formula; space group; system; functional; result
Zr2Fe2Al; Immm, orthorhombic; +1.5% uniaxial strain parallel to [100]; DFT (LDA); density of states within about 0.2 eV of the Fermi energy 0.758 states/eV per atom
Au2In2S3Se; C2, monoclinic; -; r2SCANh; calculated bandgap energy 2.3 eV